{"formula": "tetragonal NiCu₄Zn₅", "sg": "P4/mmm", "xc": "DFT (r2SCAN)", "D_calc [g/cm³]": 8.66}
{"formula": "MgIrAgZn", "sg": "F-43m", "xc": "DFT (r2SCAN)", "D_calc [g/cm³]": 10.7}
{"formula": "cubic Mn₂FeGe", "sg": "F4̄3m", "xc": "DFT (r2SCAN)", "remark": "elastically unstable", "D_calc [g/cm³]": 7.68}
{"formula": "tetragonal Au₆GaAl", "sg": "I4/mmm", "xc": "DFT (r2SCAN)", "D_calc [g/cm³]": 15.4}